{"compound": "Mg2Sc", "space_group": "I4_1/amd", "method": "r²SCAN", "⟨V_Bader⟩(Sc) [Å³]": 20.9, "⟨V_Bader⟩(Mg) [Å³]": 24.4}